Computed values

[ωB97M-V//ωB97X-D3(BJ)] gas-phase dissociative electron attachment e⁻ + S(OH)(OiPr) → S(OH) + OiPr⁻ (remark: not checked against measurements): thermochemical threshold at 0 K = 1.10 eV
[a collision-limit estimate on CCSD(T)//PBE0-D3(BJ)] the gas-phase reaction AlMeF2 → AlMeF + F (remark: not checked against measurements): log10(k∞,max/s⁻¹) at 200 °C = -55.6, log10(k∞,max/s⁻¹) at 300 °C = -42.8, log10(k∞,max/s⁻¹) at 400 °C = -33.9
[DFT-HSE06] Si(110)/SiO2 interface, Si dangling bond (backed by three Si, a centre of the Pb family) near the interface, 1.0 Å into the Si from interface 1 (remark: one site in one model): net spin moment, q = 0 = 1 Bohr magnetons, nearest-neighbour distance of the Si atom (Si–Si), q = 0 = 2.328 angstrom, intrinsic atomic orbital (IAO) partial charge of Si in charge state 0 = -0.09 e, largest Hirshfeld atomic magnetic moment, on Si, in charge state 0 = 0.57 Bohr magnetons
[HISS] V_O in amorphous In-Ga-Zn-O (In:Ga:Zn = 1:1:4 at. ratio), 156-atom sample no. 5 (remark: a learned potential made the glass; not checked against measurements; the highest saddle's energy is only estimated; corrected for the glass's own relaxation): E_m (long-range, from the deepest site), q = +2 = 1.56 eV
[PBE0-D3(BJ)/SMD//B3LYP-D4 with 12 explicit outer waters] aqueous-phase deprotonation reaction [Ru(C2H3N3)(H2O)5]²⁺ → [Ru(C2H2N3)(H2O)5]⁺ + H⁺, ligand, in any protonation state: 1,2,4-triazole (remark: the same calculation in ωB97M-V/SMD missed its lab check; the method's mean absolute error on like measurements is 2.2 log units): acidity constant pK_a at 25 °C = 3.7
[r2SCAN+rVV10] initially clean amorphous InGaZnO4 after adsorption of 7.7 HF/nm², 1.16 nm² cell (remark: a rebuilt layer, which a real surface needn't reach; from a provisional projection; one patch of a glass that a learned potential made): mean ICOHP of the intact back bonds to Ga, In, Zn before the modification (surface O bonded to 1 H of the added atoms) = -4.76 eV, mean ICOHP of the intact back bonds to Ga, In, Zn after the modification (surface O bonded to 1 H of the added atoms) = -3.64 eV
[DFT-PBEsol] α-cristobalite SiO2(101) with 4.9 single silanols per nm², band of the symmetric C-H stretch of CH3 bonded to C (one mode per cell) at the reacting site after the step O-H* + Si(nPr)(OMe)3 → O-Si(nPr)(OMe)2* + MeOH, 1.6 nm² cell (remark: not checked against measurements; the product may have lower forms; rough, from few k-points): absolute IR intensity A per cell (E ∥ surface, both directions summed) = 10 km/mol
[r2SCAN+rVV10//rev-vdW-DF2] surface step CCHC(C)CHO* + O* → CCHC(C)CO* + OH* on the (10-11) face of ruthenium (remark: the same calculation in rev-vdW-DF2 missed its lab check): activation barrier from reactants adsorbed at infinite separation = 1.66 eV
[LAK + Boltzmann transport with a constant relaxation time] Y2RhSi3 [P63/mmc], r2SCAN structure (remark: the same calculation in r2SCAN missed its lab check on Hall coefficients for a constant mean free path): initial slope dρ_H/dB of the ordinary Hall resistivity for B ∥ a at 295 K (negative if electron-like) = 3.60 ×10⁻¹⁰ m³/C, R_H (ordinary, B → 0, B ∥ c, T = 295 K, negative if electron-like) = 28.9 ×10⁻¹⁰ m³/C, 295 K ordinary Hall coeff. (low field, avg. over directions, − for electrons, + for holes) = 12.0 ×10⁻¹⁰ m³/C
[optB88-vdW//rev-vdW-DF2] the reaction Ti(NH2)F3* + H* → Ti(NH2)F2* + HF* on N/Ti-terminated TiN(100) (remark: the same calculation in rev-vdW-DF2 missed its lab check; freeing the products takes more than this barrier; a reactant or product has no intact minimum): activation barrier from reactants adsorbed at infinite separation = 2.34 eV
[r2SCAN-D4//ωB97X-D3(BJ)] gas-phase formation of Al(SiCl3)(CH3)2 and HCl from Al(CH3)2Cl and SiHCl3 by silylation (remark: not checked against measurements): enthalpy of reaction at 298 K = 160.2 kJ/mol
[r2SCAN+rVV10] single ruthenium adatom on tungsten (110) subjected to 1.5% in-plane biaxial compression (remark: this method missed its lab check on metal adatoms): adsorption energy referenced to the isolated gas-phase atom (negative if bound) = -6.665 eV
[ωB97M-V//r2SCAN+rVV10] a-HfO2 slab with 6.7 surface OH per nm², reaction [C2H2N3]* + Hf(NMe2)4 → NMe2* + [C2H2N3]Hf(NMe2)3* (Hf(NMe2)4 = tetrakis(dimethylamido)hafnium) at a full inhibitor layer of 1,2,4-triazole (bound by triazole + OH* → C2H2N3* + H2O; 4.2 per nm²), 1.19 nm² cell (remark: not checked against measurements; an unconfirmed saddle; one patch of a glass that a learned potential made): E_TS relative to the separated reactants = -0.26 eV, ΔE‡ (from the adsorbed state) = 1.20 eV
[LAK on r2SCAN geometries] bulk SiGe (F-43m) in which 3.12% of the germanium sites are occupied by nitrogen (impurity density 7.3×10²⁰ cm⁻³), ordered alloy, periodic array of neutral dopants, at the undoped r2SCAN lattice, site symmetry 3m, no spin-orbit coupling (remark: not checked against measurements; the conduction band edge is ill-defined): change in energy on doping of the lowest minority-spin level arising from the splitting of the conduction band edge = -0.191 eV, spectral wt. (lowest CB-edge sublevel, minority spin) = 37 %, ΔE_CBM (doped − undoped, 2nd-lowest sublevel, minority spin) = 0.072 eV, host CBM character of the second-lowest CBM-derived minority-spin level = 19 %, shift on doping of the third-lowest level into which the conduction band edge splits (minority spin) = 0.169 eV, spectral weight of the third-lowest level into which the conduction band edge splits (minority spin) = 36 %
[CCSD(T)//ωB97X-D3(BJ)] gas-phase dissociative electron attachment e⁻ + Ru(allyl)2 → Ru(allyl) + allyl⁻ (remark: not checked against measurements; a ground state's spin is unsure): thermochemical threshold at 0 K = 2.90 eV
[r2SCAN+rVV10] Si(100)-(2×1):H with one H on each dimer atom, etch step (*Ge)2(*GeH)SiH + H(g) → (*Ge)2SiH2 + *GeH• (H• breaking the Si-Ge dimer bond, from the Si side; Ge in place of three of the site's Si neighbours), 1.18 nm² cell (remark: not checked against measurements): reaction energy from the separated reactants to the product = -1.44 eV